Simulation summary

We ran DFT-LDA on Zn₃SiGe₂N₆ (C2/m) and found that its excess enthalpy over a mechanical mixture of R3̄m ZnSiN₂ and R3̄m ZnGeN₂ is 9.649 meV/atom.